Computed values

When one H2 molecule in densified a-SiO2 (lowest-energy solute site in one amorphous cell, centred 2.7 Å from the nearest atom of the solute-free host, minimum solute–host separation r(H–O) = 2.47 Å) is calculated with PBE0-D3(BJ) on r²SCAN+rVV10 geometries (remark: not checked against measurements; the glass is a bond-switching model), the binding energy of the dissolved species in the host (free gas as zero, negative if bound) is -0.10 eV. We ran DFT (r2SCAN) on a suspended 0.85 nm diameter [100]-oriented nanowire of cobalt disilicide [Fm-3m] (wire stoichiometry Co8Si16, 24 atoms in the 1D unit cell) and found that its N_broken/N_bulk for bonds no longer than 2.76 Å in the ideal cut is 27 % and its proportion of under-coordinated atoms in the unrelaxed, as-cut geometry is 75 %.